Computed values

## amorphous Al$_{2}$O$_{3}$ with 7.2 OH/nm², reaction O-H* + BuCCH → O-(BuCCH·H)* (BuCCH = 1-hexyne), 1.11 nm² surface unit cell
rev-vdW-DF2//r2SCAN+rVV10 results
remark: not checked against measurements; includes a surface proton's move; one patch of a glass that a learned potential made; other bonds change too; the slab has a lower form
reaction energy from the separated reactants to the adsorbed products: -0.73 eV

## NH$_{2}$/NH-terminated amorphous Si$_{3}$N$_{4}$ (4.3 NH$_{2}$/nm², 4.3 NH/nm²), methoxo(methyl)bis(methylcyclopentadienyl)hafnium adsorbed on a full inhibitor layer of acetylacetone (enol) (bound by Hacac + NH2* → C5H7O2* + NH3; 3.4 per nm²), less one molecule per cell,, 1.16 nm² surface unit cell
transition-state theory on HSE06-D3(BJ)//r2SCAN+rVV10 results
remark: not checked against measurements; one patch of a glass that a learned potential made; the slab has a lower form; with estimated vibrations
Arrhenius activation energy for molecular desorption (250 °C): 0.83 eV
log10 of the molecular desorption rate constant in s⁻¹ at 150 °C: 8.9
log10 of the molecular desorption rate constant in s⁻¹ at 250 °C: 10.8
log10 of the molecular desorption rate constant in s⁻¹ at 350 °C: 12.0

## adsorption system SiH$_{2}$OC(CF$_{3}$)(CHC(CF$_{3}$)(O)) on rhodium (211)
optB88-vdW//rev-vdW-DF2 results
remark: the same calculation in rev-vdW-DF2 missed its lab check; some starts fell apart, so it may be short-lived
ΔE$_{form}$ against gas-phase H$_{2}$O, CH$_{4}$, SiH$_{4}$, HF and H$_{2}$: 6.12 eV

## the gas-phase reaction Ga(thd)3 → Ga(thd)2 + thd, thd: 2,2,6,6-tetramethyl-3,5-heptanedionato
PBE0-D3(BJ) results
remark: not checked against measurements
bond strength as the dissociation enthalpy at T = 298 K: 411.4 kJ/mol
reaction entropy at 298 K and 1 bar: 243 J/(mol K)

## diamond (carbon), divacancy, charge +1, spin 1/2, about Cs symmetry, nucleus: C with 4 C at 1.54 to 1.56 Å, 2.43 Å from the atom with the most spin, mean of 2 alike, the higher in isotropic coupling's size of 2 such
DD-PBE0 on HSE06 geometries results
remark: may be spin-contaminated
¹³C isotropic hyperfine parameter a$_{iso}$: 19.4 MHz
dipolar part of the ¹³C hyperfine interaction, (A∥ − A$_{iso}$)/2: 2.80 MHz
Voronoi spin population of the atom: 0.022 electrons

## wurtzite beryllium oxide, interstitial H atom neighboring an interstitial H atom, minimum-energy configuration at every charge state
r2SCAN meta-GGA results
remark: the pair may not be bound; not checked against measurements
relaxation volume in charge state +2 with the Fermi level at the valence band maximum: 9.0 Å3
Ω$_{rel}$ for q = +2 with E$_{F}$ at the conduction-band minimum: 24.8 Å3
slope of defect formation energy vs. (001) biaxial tensile strain, charge state +2, Fermi level at VBM: -57 meV/%
rate of change of the formation energy with uniaxial-stress tensile strain along [100], q = +2, Fermi energy at the valence band edge, lowest value over orientations: -34 meV/%
formation energy change per unit tensile strain under [100] uniaxial stress, highest value over orientations, q = +2, E$_{F}$ at the valence band maximum: -15 meV/%

## the reaction AlClI3* → AlI3* + Cl* on Al/Rh-terminated RhAl(110)
RPBE//rev-vdW-DF2 results
remark: only an estimate, as no saddle converged; further bonds break past the saddle
activation energy from the adsorbed reactant: 0.94 eV

## clean NiSi(010) surface (indexed in Pnma with b as the shortest axis), Cl atom (bonded to Al, and to Si of the surface) of intact adsorbed AlCl3, 0.89 nm⁻² coverage
RPBE ΔSCF on r2SCAN+rVV10 geometries results
remark: its lab check passed, but had no case like this; the thin slab distorts; the surface is metastable, as it has a lower form
Cl 2p3/2 BE (vs. E$_{F}$, one-point calibration to experiment): 199.47 eV

## the reaction W(CH3)2* → W(CH3)* + CH3* on W(110)
RPBE//rev-vdW-DF2 results
remark: this method puts whole depositions too far uphill
reaction energy relative to isolated adsorbed species, without coadsorbate interactions: 0.13 eV

## the aqueous cleavage of the Si-O bond of Si(CH3)3-OSi(OH)3 (a cluster model of a silylated oxide or low-k film) by water (helped by NH4⁺), 3 further explicit waters, etchant at 1 mol/L, direct path with no adduct
ωB97M-V/C-PCM//B3LYP-D4 results
remark: this method missed its lab check
activation free energy at 25 °C (largest rise from the reactants or any earlier minimum): 137.2 kJ/mol
log10 k (Eyring, per bond, k in s⁻¹, 25 °C, 1 M etchant): -11.2

## a-InGaZnO$_{4}$ (low density, 5.53 g/cc), Zn atom (bonded to 4 O at 1.90 to 2.10 Å), defect-free, melt-quenched sample 7
HSE06 on r2SCAN geometries results
remark: such values missed their lab check; a learned potential made the glass
⁶⁷Zn quadrupole coupling constant (C_Q): 25.3 MHz

## Si-O bond breaking by HF in the water-solvated Si(CH$_{3}$)(OH)$_{2}$-OH cluster model of a low-permittivity organosilicate, plus 3 explicit H2O, etchant conc. 1 M, proceeding associatively
ωB97M-V/C-PCM//B3LYP-D4 results
remark: this method missed its lab check; the change with temperature is unreliable
log10 k (Eyring, per bond, k in s⁻¹, 80 °C, 1 M etchant): 0.1